{"formula": "FrNdCdPo2Te", "sg": "Cmcm", "case": "start: r²SCAN", "xc": "G₀W₀@r2SCAN", "remark": "4f levels left out", "least direct gap by G0W0 from r2SCAN [eV]": 2.20, "excess of the least direct gap over the band gap by G0W0 from r2SCAN [eV]": 0.00}
{"formula": "tetragonal RbLu(NO3)4", "sg": "P-421c, No. 114", "case": "start: r²SCAN", "xc": "G₀W₀@r2SCAN", "least direct gap by G0W0 from r2SCAN [eV]": 8.38, "excess of the least direct gap over the band gap by G0W0 from r2SCAN [eV]": 0.00}
{"formula": "orthorhombic Ba(VO)2F8·H2O", "sg": "Fdd2, No. 43", "case": "start: r²SCAN", "xc": "G₀W₀@r2SCAN", "least direct gap by G0W0 from r2SCAN [eV]": 7.62, "excess of the least direct gap over the band gap by G0W0 from r2SCAN [eV]": 0.00}
{"formula": "monoclinic CsTaS4", "sg": "Cm, No. 8", "case": "start: r²SCAN", "xc": "G₀W₀@r2SCAN", "least direct gap by G0W0 from r2SCAN [eV]": 2.91, "excess of the least direct gap over the band gap by G0W0 from r2SCAN [eV]": 0.00}
{"formula": "Na2Se2O7", "sg": "Fdd2", "xc": "G₀W₀@r2SCAN", "least direct gap by G0W0 from r2SCAN [eV]": 7.25, "excess of the least direct gap over the band gap by G0W0 from r2SCAN [eV]": 0.08}